Simulation summary

hexagonal boron nitride, N_B–B_N, at the measured lattice, charge +1, spin 1/2, about Cs symmetry, nucleus: B with 3 N at 1.39 to 1.55 Å, 2.45 Å from the atom with the most spin by DD-PBE0 on HSE06 geometries -> isotropic component of the boron-11 hyperfine interaction -9.45 MHz, ¹¹B anisotropic hyperfine constant b (A∥ = a + 2b) -1.40 MHz, e²qQ/h for ¹¹B 3.41 MHz, local spin population from Voronoi analysis 0.014 electrons